Computed values

Q: What does GFN1-xTB (tight binding) give for PbSi9 (I-4m2)?
A: The average DOS within approximately ±0.2 eV of the Fermi level is 0.181 states/eV per atom, the Voigt–Reuss–Hill shear modulus is 31.64 GPa, the E_VRH is 82.87 GPa, the C11 is 113.9 GPa, the C12 is 41.21 GPa and the C13 is 58.52 GPa.

Q: What does GGA-PBEsol give for RuRh2Ni (P3m1, no. 156) (using the RuCo2Ni cell parameters)?
A: The average DOS within approximately ±0.2 eV of the Fermi level is 1.167 states/eV per atom, the average vF is 3.687 10⁵ m/s, the orientationally averaged unscreened plasma frequency is 7.243 eV, the Drude plasma frequency for light polarized in the basal plane is 7.534 eV, the intraband plasma frequency ωp (E ∥ c) is 6.624 eV and the directionally averaged resistivity–mean free path product is 4.701 10⁻¹⁶ Ω m².

Q: What does revPBE+D3(BJ) give for zinc silicon nitride (ZnSiN2) (Ima2, no. 46) (remark: doubtful)?
A: The average DOS within approximately ±0.2 eV of the Fermi level is 0.035 states/eV per atom.

Task: estimate the DFT-LDA result for NbV (Cmmm, no. 65) (+0.75% shear deformation between [100] and [001]).
Answer: average DOS within approximately ±0.2 eV of the Fermi level 1.597 states/eV per atom and average vF 4.027 10⁵ m/s

Task: estimate the GGA-PBE result for Au2Cu (P-3m1, no. 164) (biaxial ε∥ = +1.5%, (0001) plane).
Answer: average DOS within approximately ±0.2 eV of the Fermi level 0.292 states/eV per atom, average vF 11.21 10⁵ m/s and strain-induced change in total energy 3.653 meV/atom

Task: estimate the revPBE result for YNbPdZn (Pm, no. 6).
Answer: average DOS within approximately ±0.2 eV of the Fermi level 0.995 states/eV per atom and average vF 1.797 10⁵ m/s

Q: What does WC give for Fe3Ni (Pm-3m, no. 221) (using the Fe3Pd cell parameters)?
A: The average DOS within approximately ±0.2 eV of the Fermi level is 1.281 states/eV per atom, the average vF is 2.698 10⁵ m/s, the spin polarization near EF is -73.36 % and the largest on-site spin moment is 2.739 μB.

Q: What does GGA-PBEsol give for Fe4CoPt2Ni (Cm, no. 8) ((001) biaxial strain, ε∥ = -2.25%, ε⊥ = 0)?
A: The average DOS within approximately ±0.2 eV of the Fermi level is 0.914 states/eV per atom, the spin polarization near EF is -18.79 %, the largest on-site spin moment is 2.636 μB, the strain-induced change in total energy is 20.00 meV/atom and the half-trace of the in-plane stress tensor (compression negative) is -12.11 GPa.

Q: What does GGA-PBEsol give for ScMn5Sn2C2 (I4/mmm, no. 139)?
A: The average DOS within approximately ±0.2 eV of the Fermi level is 1.053 states/eV per atom, the spin polarization near EF is -14.80 % and the largest on-site spin moment is 2.845 μB.

Q: What does rSCAN give for In4GaBi5 (R3m, no. 160) (remark: doubtful)?
A: The average DOS within approximately ±0.2 eV of the Fermi level is 0.088 states/eV per atom.

Task: estimate the GGA-PBEsol result for V6GaSn (Pm-3, no. 200) (AFM, alternating (111) planes).
Answer: average DOS within approximately ±0.2 eV of the Fermi level 1.658 states/eV per atom, largest on-site spin moment 0.002 μB and total energy referenced to the ferromagnetically initialised calculation 1.36 meV per V atom

Task: estimate the r2SCAN meta-GGA result for Re3Ir (I4/mmm, no. 139).
Answer: average DOS within approximately ±0.2 eV of the Fermi level 0.700 states/eV per atom and average vF 5.941 10⁵ m/s

Task: estimate the r2SCAN meta-GGA result for zinc-blende indium monobismuthide (biaxial ε∥ = -1.6%, (110) plane) (remark: doubtful).
Answer: average DOS within approximately ±0.2 eV of the Fermi level 0.061 states/eV per atom

Q: What does GGA-PBEsol give for Bi2NClI2 (P-4m2, no. 115)?
A: The average DOS within approximately ±0.2 eV of the Fermi level is 0.288 states/eV per atom.

Task: estimate the WC result for IrPtAl2 (P4/mmm, no. 123).
Answer: average DOS within approximately ±0.2 eV of the Fermi level 0.239 states/eV per atom and average vF 8.634 10⁵ m/s

Q: What does PBE+D3(BJ) give for NbSSe (R3m, no. 160) (biaxial ε∥ = -1.6%, (0001) plane)?
A: The average DOS within approximately ±0.2 eV of the Fermi level is 0.850 states/eV per atom, the average vF is 2.402 10⁵ m/s, the strain-induced change in total energy is 7.479 meV/atom and the half-trace of the in-plane stress tensor (compression negative) is -3.749 GPa.

Task: estimate the r2SCAN meta-GGA result for antifluorite Be2Si (biaxial ε∥ = -0.5%, (001) plane).
Answer: average DOS within approximately ±0.2 eV of the Fermi level 0.121 states/eV per atom, strain-induced change in total energy 0.255 meV/atom and half-trace of the in-plane stress tensor (compression negative) -0.717 GPa

Task: estimate the optB86b-vdW result for TaVWN3 (Amm2) (at 1.5 GPa).
Answer: average DOS within approximately ±0.2 eV of the Fermi level 0.415 states/eV per atom

Task: estimate the GGA-PBEsol result for La2PdCoSi4 (Amm2, no. 38) (4 GPa).
Answer: average DOS within approximately ±0.2 eV of the Fermi level 0.358 states/eV per atom

Q: What does LDA (VWN) give for B2 WMo (Pm-3m, no. 221)?
A: The average DOS within approximately ±0.2 eV of the Fermi level is 0.529 states/eV per atom.

Task: estimate the GGA-PBEsol result for HfNb2N3 (I4/mmm) (+1.5% biaxial strain in the (110) plane, other dimensions held).
Answer: average DOS within approximately ±0.2 eV of the Fermi level 0.423 states/eV per atom, strain-induced change in total energy 10.27 meV/atom and half-trace of the in-plane stress tensor (compression negative) 9.906 GPa

Q: What does DFT-LDA give for HfMoN2 (P-6m2, no. 187) (uniaxial strain ε = +1.6% along [1-100])?
A: The average DOS within approximately ±0.2 eV of the Fermi level is 0.443 states/eV per atom.

Task: estimate the r2SCAN meta-GGA result for Pt2NiCuAl4 (Amm2, no. 38) (+4.5% shear deformation between [001] and [010]).
Answer: average DOS within approximately ±0.2 eV of the Fermi level 0.270 states/eV per atom

Q: What does r2SCAN meta-GGA give for tungsten digermanide (WGe2) (I4/mmm, no. 139) (uniaxial strain ε = -1.5% along [001])?
A: The average DOS within approximately ±0.2 eV of the Fermi level is 0.180 states/eV per atom and the average vF is 4.769 10⁵ m/s.